r2SCAN-L gives Ba2O9Sn2SrTi (#164) a me* of 0.55 m_0.
r2SCAN gives Co2GeLaSi (#107) a theoretical band gap of 0.00 eV.
EAM (force field) predicts that Al5W (#155) (remark: doubtful: it relaxed to a cell whose proportions differ from the given one's by over 8%) has a softest optical mode frequency at q = 0 (negative if unstable) of 72.77 cm-1.
HSE06 predicts that Ca2In4O3S5 (#8) has a harmonic mean of the directional hole effective masses of 0.709 m_0.
HISS predicts that Mo3Ru4V (#187) (remark: doubtful) has a volume per atom of 14.0 Å3/atom.
In the lab, Ni2GeO4 (spinel, Fd-3m) at ambient pressure shows a = 8.2 Å. HSE06 predicts that nickel orthogermanate (#227) (pressure: 4 GPa) has a lattice parameter along the a axis of 8.179 Å, a mass per unit volume of 6.167 g/cm³, an average nearest-neighbor distance ⟨dNN⟩ of 1.848 Å, a minimum first-shell coordination distance d_min of Ni of 2.046 Å, a largest Ni–ligand distance in the first coordination shell of 2.046 Å and a ΔV/V of -1.842 %.
HSE06 gives AsS2Sc (#1) a theoretical band gap of 2.05 eV.
vdW-DF3-opt2 gives InSn (#221) a volume per atom of 27.0 Å3/atom.
AM05+SOC predicts that CsH6IrSr (#216) has a volume per atom of 15.0 Å3/atom.
r2SCAN gives AlGa2LaMg (#119) a volume per atom of 21.4 Å3/atom.
HSE06 gives Au3CsRb2Sb2 (#166) (fixed CsRb2Au3As2 cell) a theoretical lowest direct band-gap energy E_dir of 1.529 eV.
MS-PBEl gives GePbSn8 (#83) an enthalpy of formation of 0.06 eV/atom.
PBEsol gives K2CdBr2Cl2 (C2/m) (-2.25% biaxial strain in the (001) plane, other dimensions held) a strain energy of 3.991 meV atom⁻¹ and a mean biaxial stress (tension positive) of -1.003 GPa.
vdW-DF3-opt2 gives Sc3GeO (Pm-3m) a volume per atom of 16.0 Å3/atom.
PET-MAD-S 1.6 (machine-learned potential) predicts that CF2La2 (#164) has a G_Hill of 43.64 GPa, a Hill Young's modulus EH of 113.2 GPa, an elastic stiffness constant C11 of 147.4 GPa, an elastic stiffness constant C12 of 77.39 GPa, an elastic stiffness constant C13 of 58.15 GPa and an elastic stiffness constant C33 of 157.7 GPa.
HSE06 predicts that Al4P3Sb2Sc (#1) (remark: doubtful: it includes the strain energy of another functional's geometry) has an enthalpy of mixing ΔH_mix from the I-4 end members ScAl4P5 and ScAl4Sb5 of 38.95 meV atom⁻¹.